Calculated properties

bare RuAl(110) surface, surface Ru atom (bonded to 6 Al and 4 Ru, and to 2 Cl of the adsorbate; 0.2 Å above the adsorbate-free surface's top heavy atom) beside reacted GeCl4 (split into ClGe (on Ru) and 3 × Cl (on Al and Ru)), θ = 1.00 nm⁻² by r2SCAN ΔSCF on r2SCAN+rVV10 geometries (remark: its lab check passed, but had no case like this; other products may be lower) → Ru 3d5/2 core-level shift with respect to the substrate line 0.25 eV, initial-state part of BE(Ru 3d5/2) − BE(substrate Ru 3d5/2) 0.45 eV, Ru 3d5/2 XPS shift due to final-state effects, measured from the substrate's own peak -0.20 eV